According to GGA-PBEsol, AlGaGeO5 [Cmc21] has a Ga2GeO5–Al2GeO5 mixing energy (Cmcm endmembers as reference) of 4.399 meV atom⁻¹.
At the r²SCAN level, La3Pt3InSn2 [Amm2] shows a B0 of 99 GPa.
At the HSE12 level, a neutral Se vacancy defect (next to 2 Cd, 1 Mg and 1 Zn) in ordered Mg0.375Cd0.375Zn0.25Se [P-4] (32-atom cell) shows a theoretical maximum gap around the Fermi energy of 2.509 eV and a theoretical E_LUMO − E_HOMO of 2.509 eV.
According to r²SCAN+D3(BJ), a Bi atom occupying a Sb lattice site (site 2 of 2) in SbS2 [C2/m] (1 in 12) has a lattice constant a of 15.34 Å, a lattice constant b of 3.917 Å, a cell parameter along the c axis of 11.57 Å, an average nearest-neighbor distance at the 5-coordinate dopant site of 2.771 Å and a volumetric strain based on volume per atom of -0.065 %.
At the r²SCAN+D3(BJ) level, ZrRhCuIn [F-43m] shows an atomic volume of 16.5 Å³ per atom.
According to r²SCAN+D3(BJ), Ra2ScSbO6 [Fm-3m] has a low-frequency dielectric constant of 19.4.
At the r²SCAN level, a P atom occupying a N lattice site (next to 3 In, 1 Sc and 2 Y) in YScInN3 [P2/m] (1 in 12) shows a substitutional energy of 2.13 eV.
According to r²SCAN, Mn2Fe2Ni2Pd [Imm2] has a net magnetization of 2.10 μB per atom.
According to HSEsol, a Li atom occupying a Cu lattice site (6-fold site) in Ni3Cu3S8 [R-3m] (1 in 6) has a DOS near EF (about ±0.4 eV) of 0.317 states/eV per atom.
According to r²SCAN+SOC, Ca2Ag(100) surface [I4/mmm] (3.7 Å film) (remark: doubtful) has a DOS near EF (about ±0.2 eV) of 0.607 states/eV per atom.
According to HSE06, TiVAl2(110) surface [P4/mmm] (7.7 Å film) has a DOS near EF (about ±0.2 eV) of 0.451 states/eV per atom.
At the mBEEF level, a Cr atom occupying a Mn lattice site in stannite-type CuMn2InSe4 (1 in 8) (remark: doubtful) shows a theoretical maximum gap around the Fermi energy of 0.460 eV.
At the HSE06 level, a neutral Li interstitial defect in Ge5Si7 [P2] (48-atom cell, Ge-rich) (remark: doubtful: it includes the strain energy of another functional's geometry) shows a formation energy of 0.45 eV.
According to vdW-DF2, Ca2Ti2SnO8(110) surface [C2/m] (15.8 Å film) (remark: doubtful: it includes the strain energy of another functional's geometry) has a γ_surf of 0.88 J/m^2.
At the HISS level, a neutral S vacancy defect (site 6 of 9) in a sheet of ordered W0.4Mo0.6S1.8Se0.2 (30-atom cell) (remark: doubtful) shows an ionisation energy of 6.21 eV.
At the GGA-PBEsol level, La3CeCu2O8 [Amm2] shows a spin polarization near EF of 16.14 %, a largest local spin magnetic moment μ_spin of 0.136 μ_B and a La2CuO4–Ce2CuO4 mixing energy (I4/mmm endmembers as reference) of -56.36 meV atom⁻¹.
According to r²SCAN, LaCoPdSb2 [Cmme] has a lattice constant a of 6.438 Å, a lattice constant b of 6.453 Å and a cell parameter along the c axis of 10.13 Å.
At the HSE03 level, TaMnPt2(100) surface [I4/mmm] (5.8 Å film) shows a workfunction of 4.60 eV.
According to HISS, ordered Hg0.2Zn0.8S0.6Te0.4(010) surface [Cm] (8.1 Å film) has an ionisation energy of 6.43 eV.
According to r²SCAN, a sheet of NbSn3S8 [P2/m] (1 layer) (remark: doubtful: it includes the strain energy of another functional's geometry) has a heat of formation of -0.63 eV atom⁻¹.
At the mBEEF level, Rb2WClI4Br [I4mm] shows a DOS near EF (about ±0.4 eV) of 0.830 states/eV per atom.
At the EV93 level, a Sb atom occupying a Si lattice site in Mn2CoSi [Pmmm] (1 in 8) (remark: doubtful) shows a DOS near EF (about ±0.4 eV) of 0.576 states/eV per atom, a spin polarization near EF of 80.53 %, a cell spin magnetic moment of 25.02 μ_B and a largest local spin magnetic moment μ_spin of 3.020 μ_B.
According to MACE-MPA-0 (machine-learned potential), Co3Cu4 [R-3m] has a heat of formation of 0.12 eV atom⁻¹.
According to optPBE-vdW, ThZn4(100) surface [I4/mmm] (6.3 Å film) (remark: doubtful: it includes the strain energy of another functional's geometry) has a γ_surf of 1.34 J/m^2.